DFT results

With SCAN, we obtain for Ti2PtIrCu2Al2 in P-4m2 an E_form of -0.90 eV atom⁻¹.
With GGA-PBEsol, we obtain for NbMg4PN6 in No. 8 (same cell size and shape as Mg4AsPN6) (remark: without LO-TO splitting) a highest phonon wavenumber at q = 0 (without LO–TO splitting) of 961 1/cm.
With r²SCAN, we obtain for Sc4YAl3N8 in R3m an E_form of -1.75 eV atom⁻¹.
With HISS+SOC, we obtain for ZnCa2C3N6 in No. 12 (under 16 GPa) a calculated minimum vertical band gap of 5.774 eV.
Calculations on RbYF4 in P4/mmm with evGW0@PBEsol yield a calculated minimum vertical band gap of 10.33 eV.
With MACE-MPA-0+D3(BJ) (machine-learned potential), we obtain for Sb4Se3 in R-3m (-1% uniaxial strain along [1-100]) a mean atomic volume of 27.1 Å3/atom.
Calculations on Pt3Al in Pm-3m (-3.6% biaxial strain in the (001) plane) with GGA-PBEsol (remark: without LO-TO splitting) yield a highest phonon wavenumber at q = 0 (without LO–TO splitting) of 256 1/cm.
With GGA-PBEsol, we obtain for AlZn2Nb in No. 123 a lowest q = 0 optical phonon frequency ν_opt (minus sign if imaginary) of 157.3 1/cm.
Calculations on VPd in Pmma with r²SCAN yield an E_form of -0.16 eV atom⁻¹.
In the lab, unstrained Al4C3 (R-3m) shows a band gap of 2.0 eV (approximate value). With RS-DDH, we obtain for rhombohedral Al4C3 in No. 166 (under uniaxial strain of +1% in the [11-20] direction) a calculated band gap of 2.06 eV.
With HSE, we obtain for InCaSr2N3 in No. 123 (remark: doubtful: it includes the strain energy of another functional's geometry) an E_form of -0.37 eV atom⁻¹.
Calculations on AgKC2 in No. 123 with DD-r2SCANH yield a calculated band gap of 4.51 eV.
With WC, we obtain for YLiRb2F6 in No. 225 a calculated band gap of 7.00 eV.
With GGA-PBEsol, we obtain for NbIr3Si4 in R3 an E_form of -0.55 eV atom⁻¹.
With TASK, we obtain for DyVO4 in I41/amd a magnetic moment per atom of 0.83 μB per atom.
With HISS, we obtain for ScPtCu in I4mm a calculated band gap of 0.00 eV.